Simulation summary

Crystal, Space group, Case, Method, Remark, Result
amorphous phase of InGaZnO4 (270 K/ps quench), -, "O atom (neighbours Ga at 1.89 Å (which has 4 O), In at 2.22 Å (5 O), In at 2.22 Å (6 O), In at 2.27 Å (5 O); 2.71 Å from the defect) at an O vacancy (charge +1; the missing O was bonded to 2 In and 2 Zn; nearest metals Zn at 1.8 Å, In at 2.0 Å, Zn at 2.1 Å, In at 2.4 Å and Ga at 3.4 Å)", LAK on r2SCAN geometries, a learned potential made the glass; it may ionize in a larger cell; this form is never the stable one in HSE06, spin-up minus spin-down s-electron count in the atomic PAW sphere 0.006 electrons; p-orbital spin population in the atom's PAW sphere 0.037 electrons
amorphous HfO2 with 6.7 OH per nm², -, "dichlorobis(cyclopentadienyl)hafnium adsorbed on a full inhibitor layer of acetylacetone (enol) (bound by Hacac + OH* → C5H7O2* + H2O; 3.3 per nm²), less one molecule per cell,, 1.19 nm² cell", transition-state theory on optB88-vdW//r2SCAN+rVV10, not checked against measurements; one patch of a glass that a learned potential made; with estimated vibrations, "Arrhenius activation energy of molecular desorption at 250 °C 0.73 eV; 150 °C rate constant for desorption as the intact molecule, as log10(k/s⁻¹) 8.9; 250 °C rate constant for desorption as the intact molecule, as log10(k/s⁻¹) 10.6; 350 °C rate constant for desorption as the intact molecule, as log10(k/s⁻¹) 11.7"
gas-phase reaction TiCp(NMe2)3 + H2O → Ti(NMe2)3(OH) + CpH, -, -, transition-state theory on ωB97M(2)//PBE0-D3(BJ), not checked against measurements; the barrier from the reactants' complex may be much higher, log10 k_eff (s⁻¹) per molecule at 100 Pa co-reactant pressure and 200 °C -8.9; log10 k_eff (s⁻¹) per molecule at 100 Pa co-reactant pressure and 300 °C -7.0; log10 k_eff (s⁻¹) per molecule at 100 Pa co-reactant pressure and 400 °C -5.6
beta-Si3N4, P6_3/m, "In interstitial migration, path: the lowest for long-range travel along one line, charge +1", DFT-PBEsol, not checked against measurements, "lowest principal value of the migration dipole tensor, P_saddle − ⟨P_ground⟩ with the ground state averaged over its orientations (positive when it dilates the lattice) -0.5 eV; middle eigenvalue of ΔP = P_saddle − ⟨P_ground state⟩, with ⟨ ⟩ the average over orientations (positive for lattice expansion) 0.2 eV; highest principal value of the activation elastic dipole tensor (saddle point minus orientation-averaged ground state, positive for expansion) 0.2 eV"
CN substituting for S in freestanding monolayer 2H-MoS2, -, -, r2SCAN+rVV10, not checked against measurements, "formation energy when neutral (from graphite, N2 gas and α-S) 3.65 eV"
N incorporated interstitially at the interface of a commensurate heterostructure of tetragonal WSi2(110) and Ta-terminated WC-type TaN(0001), -, "one solute atom per 0.71 nm², matched at 4:9 surface cells, rotated by 0.2°, TaN strained by 3.1% and 2.3%", DFT-PBEsol, "the same calculation in r2SCAN missed its lab check; an idealized interface, with no sites tried inside the TaN; the conductor would break within itself first", "Rice-Wang change in cleavage work per impurity atom (negative when embrittling), impurity left on the TaN side of the cleaved interface -1.41 eV"
Ru_4 cluster on the clean α-MoO3(010) surface, -, "lowest form found, unreacted with the surface", rev-vdW-DF2, the same calculation in r2SCAN+rVV10 missed its lab check, "average adatom–adatom binding energy per atom of the cluster, isolated-adatom reference (positive = attractive) 0.91 eV; energy per metal atom referenced to the bulk phase of the metal 2.05 eV; cohesive energy per atom of the adsorbed cluster, including its bonding to the surface, vs. free atoms (positive = bound) 5.11 eV; energy to split into supported clusters of 2 and 2 atoms 0.63 eV"
"Ga/Ta co-substituted rutile TiO2 (1 Ga and 1 Ta per 8 f.u., each replacing one Ti)", -, "lowest arrangement found, stress-free, space group Cm, the ideal rutile cell's axes a ≤ b", DFT (LDA), "the same calculation in r2SCAN+rVV10 missed its lab check; the cell is polar, so this may be a frozen ferroelectric's response; undoped rutile TiO2 comes out much too soft", soft-mode frequency along the a axis 75 cm⁻¹; soft-mode frequency along the b axis 75 cm⁻¹; frequency of the soft mode polarized along c 122 cm⁻¹; fraction of the a-axis ionic permittivity due to the soft mode 0.15; relative weight of the soft mode in the phonon part of the permittivity (E ∥ b) 0.15; ratio of the soft-mode dielectric strength to the ionic permittivity along c 0.12
B-for-Al substitution at the (10-10) 180° domain wall of wurtzite-structure AlN, -, "the zigzag inversion boundary IDB*, at +2% biaxial strain across the polar axis, charge 0, one defect per 93 Å² of wall", LDA on r2SCAN+rVV10 geometries, not checked against measurements, domain-wall binding energy of the defect (positive = bound) 0.078 eV; abs(ΔE) between the two domains 0.000 eV
"AlN with 33.3% cation-site Gd doping in the layered-hexagonal (h-BN-type) phase, layers held planar", -, "clamped to the wurtzite phase's (0001) plane at -1% biaxial strain, one quasi-random Al32Gd16N48 cell", r2SCAN+rVV10, -, "effective coordination number of Al 3.4; d_mean(Al), bond length 1.841 angstrom; effective coordination number of Gd 4.0; d_mean(Gd), bond length 2.221 angstrom; effective coordination number of N 2.7; d_mean(N), bond length 1.869 angstrom"
RuSi, Pm-3m, "isolated [100] wire in vacuum, 0.81 nm in diameter,, 12 atoms per repeat, as Ru6Si6", PBEsol on rescaled r2SCAN geometries, this method missed its lab check on elements' work functions, electron work function 4.51 eV
Σ43 (335)[1-10] symmetric tilt grain boundary in fcc Ir, -, -, RPBE, the same calculation in r2SCAN missed its lab check; may depend on the cell's size, excess energy of the grain boundary per unit area 1.306 J/m2
process PH2(SiH3)(g) + e⁻ → PH(SiH3)(g) + H⁺(g) + 2e⁻, -, -, r2SCAN-D4//ωB97X-D3(BJ), not checked against measurements, 0 K thermochemical threshold energy 16.93 eV
"Ti-doped InGaZnO4 (R3m, 4% of Ga sites, 4.9×10²⁰ cm⁻³)", -, "crystal with Ga and Zn in separate layers, periodic array of neutral dopants, at the undoped r2SCAN lattice, no spin-orbit coupling", LAK on r2SCAN geometries, not checked against measurements, electron–dopant scattering potential (rms matrix element × cell volume) for states 0.50 Å⁻¹ apart and 0.80 eV from the band edge 41 eV Å³
gas-phase silylation Pt(MeCp)(CH3)3 + SiH4 → Pt(MeCp)(SiH3)(CH3)2 + CH4, -, -, ωB97X-D3(BJ), -, r(Pt–C) of the reacting bond in the first reactant 2.05 angstrom; Mayer bond order (MBO) of the reactive Pt–C bond in the first reactant 0.95; q_Hirshfeld(Pt) in the first reactant 0.49 e; length of the hydrogen–silicon bond that reacts in the second reactant 1.48 angstrom; H–Si Mayer bond order in the second reactant (reacting bond) 0.96
gas-phase dissociative ionization e⁻ + AlCpH2 → AlCpH⁺ + H + 2 e⁻, -, -, B2GP-PLYP-D3(BJ)//ωB97X-D3(BJ), not checked against measurements, 0 K thermochemical threshold energy 8.59 eV
VSi2, P6_222, 0.2 at.% excess V, PBEsol + transition-state theory with r2SCAN vibrations, the same calculation in r2SCAN missed its lab check on diffusion in compounds; leaves out a mechanism that could be faster; a lower path may exist, "in-plane (basal) diffusion activation energy Q of Si at 300 °C (net atomic transport, not tracer) 2.11 eV; log10[D_Si (cm² s⁻¹)] for net mass transport, not tracer diffusion, at 100 °C, ⊥ c -30.9; log10[D_Si (cm² s⁻¹)] for net mass transport, not tracer diffusion, at 300 °C, ⊥ c -21.0; log10[D_Si (cm² s⁻¹)] for net mass transport, not tracer diffusion, at 400 °C, ⊥ c -18.2"
otherwise H-covered Si(111), -, "reaction Cl* + H* → HCl(g) (recombinative desorption) at two neighbouring top atoms (Si-Cl and Si-H), 1.15 nm² cell", rev-vdW-DF2//r2SCAN+rVV10, r2SCAN+rVV10 missed its lab check on barriers; the saddle may be that of another motion, barrier height 2.89 eV; reverse barrier from the adsorbed products 0.03 eV; overall energy barrier including desorption (largest rise from any state to a later one) 3.17 eV
clean Pd(111) surface, -, "etch step CHF3(g) → CHF2 (on 1 Pd) + F (on 3 Pd) (CHF3 breaking its C-F bond), 1.05 nm² cell", transition-state theory on r2SCAN+rVV10, not checked against measurements; r2SCAN+rVV10's magnetism here may be an artefact, "base-10 logarithm of the forward rate per unoccupied site in s⁻¹, from the gas at 1 Torr, 25 °C -22.9; base-10 logarithm of the forward rate per unoccupied site in s⁻¹, from the gas at 1 Torr, 250 °C -11.8; base-10 logarithm of the forward rate per unoccupied site in s⁻¹, from the gas at 1 Torr, 600 °C -5.7; lg(k/s⁻¹) at 25 °C, reactant already adsorbed -17.6; lg(k/s⁻¹) at 250 °C, reactant already adsorbed -4.7; lg(k/s⁻¹) at 600 °C, reactant already adsorbed 2.3"
Ge-I, -, "point defect H_Ge, charge -3, H relaxed off the site, like an interstitial beside a vacancy, no free-carrier scattering", PBEsol (partly with r2SCAN force constants) + T-matrix and Boltzmann transport, "the same calculation in r2SCAN missed its lab check on dopants that give free carriers; rough, as it's largely extrapolated to long waves; rough, as its electronic state depends on the k-points; the host's gap nearly or wholly closes in this functional; rough, as an atom is too loosely held to be harmonic; sensitive to a small gap between the defect's levels", "lattice thermal conductivity κL (300 K, 1e21 defects/cm³) 3.92 W/(m·K)"
O adlayer on the Si-terminated NiSi2(111) surface, -, 1.15 nm² cell, RPBE//rev-vdW-DF2, not checked against measurements, "adlayer formation energy per adsorbate at 0.9/nm², with gas-phase O2 as the reference state -2.25 eV"
LiTaO3, R3c, "LiNbO3-type structure, in tension along [10-11], other stresses relaxed", DFT (r2SCAN), on a k-mesh that may miss the band edges, computed band gap at 0% tensile strain 4.34 eV; computed band gap at 1% tensile strain 4.29 eV; computed band gap at 2.5% tensile strain 4.25 eV; computed band gap at 5% tensile strain 4.22 eV; computed band gap at 7.5% tensile strain 4.26 eV; computed band gap at 8.8% tensile strain 4.21 eV
CoCl2(10-14) with one added CoCl2 unit, -, "reaction Co* + CO(g) → Co(CO)* at the added Co atom (originally bonded to 4 Cl), 1.49 nm² cell", r2SCAN+rVV10, not checked against measurements, ΔE of ligand uptake -1.33 eV
amorphous GaZnO_x (Ga/Zn = 1/2), -, O atom (of those within 4 Å) whose 1s level changes most at an O vacancy (charge +2), HSE06 on r2SCAN geometries, such values missed their lab check; a learned potential made the glass; most sites include a lasting rearrangement of the glass, "absolute value of C_Q(¹⁷O), averaged over 7 sites 3.64 MHz; ¹⁷O NMR quadrupolar coupling magnitude abs(C_Q), lowest of 7 sites 2.41 MHz; largest absolute ¹⁷O NQCC (C_Q) of 7 oxygen sites 5.47 MHz; 1σ spread in the magnitude of C_Q(¹⁷O) across 7 sites 1.35 MHz"